DFT-r2SCAN predicts that Ca2Cu3Ge5 (Ibam) has an ε″ (interband, 0.5 eV) of 66, an ε″ (interband, 0.75 eV) of 39, an ε″ (interband, 1 eV) of 32, an ε″ (interband, 1.25 eV) of 19, an ε″ (interband, 1.5 eV) of 18 and an ε″ (interband, 2 eV) of 19.

DFT-r2SCAN predicts that IrU₂C₂ (I4/mmm) has an ε″ (interband, 3 eV) of 14 and an ε″ (interband, 5 eV) of 9.6.

DFT-r2SCAN predicts that Al₂Au₃Pd₂ (C2/m) has an ε″ (interband, 3 eV) of 8.6 and an ε″ (interband, 5 eV) of 5.7.

DFT-r2SCAN predicts that Sr2IrZn2 (C2/m) has an ε″ (interband, 0.5 eV) of 60, an ε″ (interband, 0.75 eV) of 34, an ε″ (interband, 1 eV) of 19, an ε″ (interband, 1.25 eV) of 15, an ε″ (interband, 1.5 eV) of 14 and an ε″ (interband, 2 eV) of 13.

DFT-r2SCAN predicts that NbRh6In5 (Cmmm) has an ε″ (interband, 0.5 eV) of 29, an ε″ (interband, 0.75 eV) of 18, an ε″ (interband, 1 eV) of 27, an ε″ (interband, 1.25 eV) of 30, an ε″ (interband, 1.5 eV) of 24 and an ε″ (interband, 2 eV) of 27.

DFT-r2SCAN gives MoTi₂B₂ (P4/mbm) an ε″ (interband, 0.5 eV) of 39, an ε″ (interband, 0.75 eV) of 32, an ε″ (interband, 1 eV) of 28, an ε″ (interband, 1.25 eV) of 28, an ε″ (interband, 1.5 eV) of 23 and an ε″ (interband, 2 eV) of 17.

DFT-r2SCAN predicts that Pt3Si4 (C2/m) has an ε″ (interband, 3 eV) of 10 and an ε″ (interband, 5 eV) of 8.9.

DFT-r2SCAN predicts that Au₃Pt₂Pd₃ (Immm) has an ε″ (interband, 3 eV) of 10 and an ε″ (interband, 5 eV) of 5.0.

DFT-r2SCAN gives GaMgN (P4/nmm) an ε″ (interband, 3 eV) of 3.9 and an ε″ (interband, 5 eV) of 7.5.

DFT-r2SCAN predicts that ScZr4N4 (I4/m) has an ε″ (interband, 0.5 eV) of 63, an ε″ (interband, 0.75 eV) of 45, an ε″ (interband, 1 eV) of 38, an ε″ (interband, 1.25 eV) of 27, an ε″ (interband, 1.5 eV) of 25 and an ε″ (interband, 2 eV) of 20.

DFT-r2SCAN gives Al₂Zn₃Ca (P6/mmm) an ε″ (interband, 0.5 eV) of 32, an ε″ (interband, 0.75 eV) of 44, an ε″ (interband, 1 eV) of 52, an ε″ (interband, 1.25 eV) of 47, an ε″ (interband, 1.5 eV) of 39 and an ε″ (interband, 2 eV) of 34.

DFT-r2SCAN predicts that RhScLaSi₂ (I4̄m2) has an ε″ (interband, 3 eV) of 15 and an ε″ (interband, 5 eV) of 9.3.